Q: What does rev-vdW-DF2 give for the reaction AlH3(N(CH3)3)* → AlH2(N(CH3)3)* + H* on Ir(111) precovered with 11.6 F per nm² (1.03 nm² cell) (remark: the saddle has no imaginary mode on a rigid slab)?
A: The breaking Al-H bond distance at the TS is 1.94 Å, the q_ads(TS), net Bader charge is 1.75 e and the ZPE correction to Ea,fwd is -0.01 eV.

Task: estimate the rev-vdW-DF2 result for *AlH(CH3)Br → *Al(CH3)Br + *H on the Al/Sc-terminated Al3Sc(111) facet.
Answer: breaking Al-H bond distance at the TS 2.09 Å, ν‡ (magnitude of the imaginary frequency, fixed slab) 252 cm^-1, q_ads(TS), net Bader charge -1.07 e and ZPE correction to Ea,fwd -0.04 eV

Task: estimate the rev-vdW-DF2 result for surface decomposition of AlH(CH3)2* to Al(CH3)2* + H* on the Al termination of Al3Ta(110).
Answer: breaking Al-H bond distance at the TS 2.29 Å, ν‡ (magnitude of the imaginary frequency, fixed slab) 127 cm^-1, q_ads(TS), net Bader charge -0.69 e and ZPE correction to Ea,fwd -0.09 eV

Q: What does rev-vdW-DF2 give for the reaction AlH(acac)* → Al(acac)* + H* on Co(0001) (acac: acetylacetonate)?
A: The breaking Al-H bond distance at the TS is 2.15 Å, the ν‡ (magnitude of the imaginary frequency, fixed slab) is 430 cm^-1 and the q_ads(TS), net Bader charge is 0.81 e.

Q: What does rev-vdW-DF2 give for H transfer to the surface, AlH2(N(CH3)2)* → AlH(N(CH3)2)* + H*, on Al/Ni-terminated NiAl(110)?
A: The breaking Al-H bond distance at the TS is 2.53 Å, the ν‡ (magnitude of the imaginary frequency, fixed slab) is 447 cm^-1, the q_ads(TS), net Bader charge is -0.04 e and the ZPE correction to Ea,fwd is -0.07 eV.

Q: What does rev-vdW-DF2 give for the reaction Ti(CH3)Cl2* + AlH3Cl* → TiH(CH3)Cl2* + AlH2Cl* on Al-terminated Al3Ti(110)?
A: The breaking Al-H bond distance at the TS is 2.24 Å, the Ti-H bond length in the transition state (forming bond) is 3.14 Å, the ν‡ (magnitude of the imaginary frequency, fixed slab) is 306 cm^-1, the q_ads(TS), net Bader charge is -2.83 e and the ZPE correction to Ea,fwd is -0.05 eV.

Q: What does rev-vdW-DF2 give for surface decomposition of AlH2Cl* to AlHCl* + H* on the Al termination of RuAl(100)?
A: The breaking Al-H bond distance at the TS is 3.70 Å, the ν‡ (magnitude of the imaginary frequency, fixed slab) is 263 cm^-1, the q_ads(TS), net Bader charge is -1.67 e and the ZPE correction to Ea,fwd is -0.09 eV.

Q: What does rev-vdW-DF2 give for the reaction AlH2Cl* → AlHCl* + H* on Al/Rh-terminated RhAl(110) (remark: an earlier saddle may be higher)?
A: The breaking Al-H bond distance at the TS is 2.37 Å, the ν‡ (magnitude of the imaginary frequency, fixed slab) is 292 cm^-1, the q_ads(TS), net Bader charge is 0.68 e and the ZPE correction to Ea,fwd is -0.03 eV.

Task: estimate the rev-vdW-DF2 result for the reaction TiCpCl2* + AlH3Cl* → TiHCpCl2* + AlH2Cl* on Al-terminated γ-TiAl(110) (remark: the barrier may be far too high, as the path may not begin at the reactant's lowest pose; further bonds break past the saddle).
Answer: breaking Al-H bond distance at the TS 2.06 Å, Ti-H bond length in the transition state (forming bond) 2.49 Å, ν‡ (magnitude of the imaginary frequency, fixed slab) 380 cm^-1, q_ads(TS), net Bader charge -2.49 e and ZPE correction to Ea,fwd -0.05 eV

Q: What does rev-vdW-DF2 give for *AlHF → *AlF + *H on the Al/Ir-terminated IrAl(110) facet?
A: The breaking Al-H bond distance at the TS is 2.91 Å, the ν‡ (magnitude of the imaginary frequency, fixed slab) is 379 cm^-1, the q_ads(TS), net Bader charge is 1.03 e and the ZPE correction to Ea,fwd is -0.06 eV.